Calculated properties

formula; symmetry; theory; remark; result
CsNpSe2F; P21/m; r²SCAN+rVV10; -; mean electron effective mass 15.00 electron masses
La5BiS4; C2/m; r²SCAN+rVV10; -; "mean Bader charge (La) 1.56 e; mean Bader charge (Bi) -1.56 e; mean Bader charge (S) -1.56 e"
CaMn2Ge2; I4/mmm; r2SCAN meta-GGA; metallic, and in good metals electrons carry most of the heat; "electronic thermal conductivity by Wiedemann Franz at 300 K (PBEsol) 9.3 W/(m K); bulk over shear modulus 1.39; longitudinal sound speed 5.02 km/s; transverse sound speed 3.04 km/s; mean sound speed 3.36 km/s; Debye temperature 376 K; minimum lattice thermal conductivity 0.87 W/(m K)"
Mg-Pt-In compound Mg2Pt2In; P4/mbm; r2SCAN meta-GGA; -; "permittivity at 633 nm (ε1) -18; permittivity at 633 nm (ε2) 17"
GeVTe4; Cmc21; r²SCAN+rVV10; -; "energy above hull 64 meV/atom; cohesive energy 3.40 eV/atom; density 6.28 g/cm³; formation energy with spin-orbit coupling -0.227 eV/atom"
LaRuGe (lanthanum ruthenium germanide); P4/nmm; r2SCAN meta-GGA; -; "mean Bader charge (La) 1.28 e; mean Bader charge (Ru) -0.68 e; mean Bader charge (Ge) -0.60 e"
Au4SiBi; Cmcm; r2SCAN meta-GGA; -; resistivity times mean free path along worst axis 25.5 ×10⁻¹⁶ Ω m²
La2FePdSi4 (lanthanum iron palladium silicide); Amm2; r2SCAN meta-GGA; -; "mean Bader basin volume (La) 21.4 Å³; mean Bader basin volume (Fe) 14.1 Å³; mean Bader basin volume (Pd) 19.4 Å³; mean Bader basin volume (Si) 19.2 Å³"
Ca3ZnAl3; C2/m; r2SCAN meta-GGA; -; "shear modulus 26.1 GPa; Young's modulus 65.2 GPa; Poisson ratio 0.25; density 2.49 g/cm³; hydrostatic bulk modulus 43.3 GPa; universal anisotropy index 0.24"
WMn2B (tungsten manganese boride); Cmcm; r2SCAN meta-GGA; -; "elastic constant (C11) 363 GPa; elastic constant (C12) 189 GPa; elastic constant (C13) 176 GPa; elastic constant (C22) 461 GPa; elastic constant (C23) 136 GPa; elastic constant (C33) 453 GPa"
Sc2FeSnC; P4/mmm; r2SCAN meta-GGA; -; states at the Fermi level 0.33 per eV per atom
monoclinic scandium oxyfluoride; P21/c; r2SCAN meta-GGA; -; "electron mass (at 29° from the normal to the bc plane) 2.6 m_e; electron mass (at 29° from c) 3.5 m_e; electron mass (along b) 5.0 m_e"